Calculated properties

With r2SCAN+rVV10, we obtain for KLaSe2 (R-3m, no. 166) an energy required to release solid Se of 3.80 eV atom⁻¹ and a mass of selenium liberated in step 1 relative to initial sample mass of 11.8 %.
With r2SCAN+rVV10, we obtain for TlY3Se5 (P21/m, no. 11) (remark: the crystal is unstable) an energy required to release solid Se of 1.23 eV atom⁻¹.
With r²SCAN, we obtain for NaLuSe2 (R-3m) an energy required to release solid Se of 3.87 eV atom⁻¹ and a mass of selenium liberated in step 1 relative to initial sample mass of 44.4 %.
With r²SCAN, we obtain for LiSr4AsSe3 (P3m1, no. 156) (remark: the crystal is unstable) an energy required to release solid Se of 4.67 eV atom⁻¹.
Calculations on KCuZrSe3 (Cmcm, no. 63) with r2SCAN+rVV10 yield an energy required to release solid Se of 1.45 eV atom⁻¹ and a mass of selenium liberated in step 1 relative to initial sample mass of 13.7 %.